First-principles data

formula	space group	system	functional	remark	shortest distance from F to the nearest F [Å]	shortest distance from F to the nearest W [Å]	shortest distance from W to the nearest W [Å]
W	Im-3m, #229	random distribution of F on the W sublattice, 6.0 per 100 lattice sites	DFT-PBEsol	many defects may have changed form on relaxing	2.16	2.03	2.46